DFT results

crystal  space group  case  theory  remark  thermoelectric power (TEP) at 300 K with doping of 1e+18 per cubic centimetre [μV K⁻¹]  thermoelectric power (TEP) at 300 K with doping of 1e+19 per cubic centimetre [μV K⁻¹]  thermoelectric power (TEP) at 300 K with doping of 1e+20 per cubic centimetre [μV K⁻¹]  thermoelectric power (TEP) at 300 K with doping of 1e+21 per cubic centimetre [μV K⁻¹]
ordered Ba0.5Sr0.5O2  C2/m  positive charge carriers (holes)  HSE06+SOC  -  711  512  314  124
RhNbSi  Pnma  free carriers (electrons)  r2SCAN+SOC  The undoped crystal's own electrons and holes change the coefficient by 10 μV/K or more up to 10²¹ per cm³ at 300 K, up to 10²¹ at 600 K and up to 10²¹ at 900 K, and the second set's often at heavier doping and lower temperature too. Those values, of which some even have their sign reversed, hang on the overlap, and on giving electrons and holes the same relaxation time. HSE06 gives these bands no gap  11  11  11  -4
TiAlYO5  Pbam  positive charge carriers (holes)  r2SCAN+SOC  The holes are so heavy that they may hop rather than move in bands, which the calculation assumes  756  558  361  171
Sr2CrO5  C2/m  electrons  r2SCAN+SOC  The undoped crystal's own electrons and holes change the coefficient by 10 μV/K or more up to 10¹⁸ per cm³ at 600 K and up to 10¹⁹ at 900 K, and the second set's often at heavier doping and lower temperature too. Those values, of which some even have their sign reversed, hang on the gap, and on giving electrons and holes the same relaxation time. r2SCAN usually makes a gap too narrow. HSE06 gives these bands a gap of 2.13 eV; The electrons are so heavy that they may hop rather than move in bands, which the calculation assumes  -799  -601  -403  -207